Simulation summary

Ce$_3$Si$_2$ (P4/mbm)
functional: r²SCAN
energy above hull (E$_{hull}$): 17 meV per atom

In$_6$Sn$_5$ (C2/m)
functional: r²SCAN
energy above hull (E$_{hull}$): 84 meV per atom

I$_6$Li$_2$Pu (P-31m)
functional: r²SCAN+rVV10
energy above hull (E$_{hull}$): 4 meV per atom

Fe$_3$Ga$_2$ (C2/m)
functional: r²SCAN
energy above hull (E$_{hull}$): 46 meV per atom
atomization energy per atom: 4.01 eV per atom
density of states at the Fermi level: 0.47 per eV per atom
bare Sommerfeld coefficient: 5.55 mJ/(mol K²)
calculated density: 8.05 g/cm3

AlGe$_2$Sr$_3$ (Pnma)
functional: r²SCAN
energy above hull (E$_{hull}$): 44 meV per atom
atomization energy per atom: 3.38 eV per atom
density of states at the Fermi level: 0.16 per eV per atom
bare Sommerfeld coefficient: 2.22 mJ/(mol K²)
calculated density: 3.96 g/cm3

Na$_2$Se$_4$SnU (P2/m)
functional: r²SCAN+rVV10
energy above hull (E$_{hull}$): 25 meV per atom

As$_2$Ba$_6$Pd (C2/m)
functional: r²SCAN+rVV10
energy above hull (E$_{hull}$): 62 meV per atom
atomization energy per atom: 3.50 eV per atom
density of states at the Fermi level: 0.27 per eV per atom
bare Sommerfeld coefficient: 5.85 mJ/(mol K²)
calculated density: 4.05 g/cm3

La7P5S (Cmcm)
functional: r²SCAN+rVV10
energy above hull (E$_{hull}$): 78 meV per atom
atomization energy per atom: 5.62 eV per atom
density of states at the Fermi level: 0.43 per eV per atom
bare Sommerfeld coefficient: 13.1 mJ/(mol K²)
calculated density: 5.26 g/cm3

BaO$_8$RuV$_2$ (C2/m)
functional: r²SCAN
energy above hull (E$_{hull}$): 26 meV per atom
atomization energy per atom: 5.77 eV per atom
calculated density: 4.24 g/cm3

Ag3CuCl8 (C2/m)
functional: r²SCAN+U+rVV10
energy above hull (E$_{hull}$): 3 meV per atom

GaMg$_2$N$_4$Sb (Pmn2$_1$)
functional: r²SCAN
energy above hull (E$_{hull}$): 3 meV per atom

La2MgPt3Zn4 (P-4m2)
functional: r²SCAN
energy above hull (E$_{hull}$): 54 meV per atom

In5Sb (Amm2)
functional: r²SCAN
energy above hull (E$_{hull}$): 97 meV per atom

GaMn$_2$Ti$_3$ (P4/mmm)
functional: r²SCAN
energy above hull (E$_{hull}$): 17 meV per atom

samarium oxysulfide (P-3m1)
functional: r²SCAN
energy above hull (E$_{hull}$): 0.0 meV per atom

O$_6$Rb$_5$U (C2/m)
functional: r²SCAN
energy above hull (E$_{hull}$): 39 meV per atom
atomization energy per atom: 4.34 eV per atom
calculated density: 5.08 g/cm3
formation enthalpy with spin-orbit coupling: -2.198 eV per atom

Ba$_8$I$_4$PtS$_3$ (R-3m)
functional: r²SCAN+rVV10
energy above hull (E$_{hull}$): 17 meV per atom
atomization energy per atom: 4.28 eV per atom
density of states at the Fermi level: 0.45 per eV per atom
bare Sommerfeld coefficient: 17.1 mJ/(mol K²)
calculated density: 5.22 g/cm3
formation enthalpy with spin-orbit coupling: -1.835 eV per atom

Ba3PS (P21/m)
functional: r²SCAN+rVV10
energy above hull (E$_{hull}$): 84 meV per atom
atomization energy per atom: 4.21 eV per atom
calculated density: 3.88 g/cm3

Br$_{10}$Pr$_6$Rh (P-1)
functional: r²SCAN+rVV10
remark: 4f levels left out
energy above hull (E$_{hull}$): 20 meV per atom
calculated density: 4.98 g/cm3
net moment of the non-4f electrons: 0.00 μB per formula unit

N$_8$Na$_4$Np$_3$Sc (C2/m)
functional: r²SCAN
energy above hull (E$_{hull}$): 8 meV per atom

Ca$_6$NSi$_2$ (Fm-3m)
functional: r²SCAN
energy above hull (E$_{hull}$): 25 meV per atom
atomization energy per atom: 3.60 eV per atom
calculated density: 2.33 g/cm3

AlCrV (C2/m)
functional: r²SCAN
energy above hull (E$_{hull}$): 48 meV per atom

B$_2$Co$_5$Ti$_2$Zn (P4/mbm)
functional: r²SCAN
energy above hull (E$_{hull}$): 20 meV per atom

NbRu$_5$V$_4$ (P4/mmm)
functional: r²SCAN
energy above hull (E$_{hull}$): 23 meV per atom

CRu$_2$ScSi (Cmcm)
functional: r²SCAN
energy above hull (E$_{hull}$): 49 meV per atom

Ga$_3$In$_6$Zn (P2$_1$/c)
functional: r²SCAN
energy above hull (E$_{hull}$): 51 meV per atom

In$_8$Sn$_2$Zn (C2/m)
functional: r²SCAN
energy above hull (E$_{hull}$): 85 meV per atom

AsBi$_2$Sr$_5$ (Pnma)
functional: r²SCAN+rVV10
energy above hull (E$_{hull}$): 0.0 meV per atom
atomization energy per atom: 3.42 eV per atom
calculated density: 5.41 g/cm3
formation enthalpy with spin-orbit coupling: -1.172 eV per atom

RbBaFeH6 (F-43m)
functional: r²SCAN
energy above hull (E$_{hull}$): 2 meV per atom
atomization energy per atom: 2.72 eV per atom
calculated density: 3.65 g/cm3

La$_4$N$_2$Sb (Cmcm)
functional: r²SCAN
energy above hull (E$_{hull}$): 85 meV per atom
atomization energy per atom: 5.25 eV per atom
density of states at the Fermi level: 0.45 per eV per atom
bare Sommerfeld coefficient: 7.49 mJ/(mol K²)
calculated density: 6.81 g/cm3
formation enthalpy with spin-orbit coupling: -1.270 eV per atom

CsPdNpTe3 (P21/m)
functional: r²SCAN+rVV10
energy above hull (E$_{hull}$): 80 meV per atom

KBaMnH6 (F-43m)
functional: r²SCAN
energy above hull (E$_{hull}$): 0.0 meV per atom